First-principles data

Task: estimate the r²SCAN+rVV10 result for the reaction PH2(tBu) → C4H10P* + H* (by P-H scission, with the H going to the surface's O, opening one of the surface's Si-O bonds; PH2(tBu) = (tert-butyl)phosphine) on dried a-SiO2 with strained, exposed Si sites and 1.4 free OH/nm² (1.45 nm² cell) (remark: this method missed its lab check on barriers; one patch of a glass that a learned potential made; the slab has a lower form).
Answer: ΔE‡ (from the adsorbed state) 0.98 eV and ETS relative to the separated reactants -0.30 eV

Task: estimate the rev-vdW-DF2//r²SCAN+rVV10 result for the reaction Ge2H5* → GeH2* + GeH3* (decomposition of an adsorbed fragment; the group's GeH3 moves to a surface Si atom that is bonded to its site, and its Ge atom bonds to a surface Si atom that is bonded to its site) at neighbouring atoms of two dimers in one row (Si-Ge2H5 and Si-H) on otherwise bare Si(001)-(2×1) (2.36 nm² cell) (remark: r2SCAN+rVV10 missed its lab check on barriers; a state with two lone dangling bonds may have a lower, spin-polarized form).
Answer: forward activation energy 0.31 eV and activation energy of the reverse reaction 0.40 eV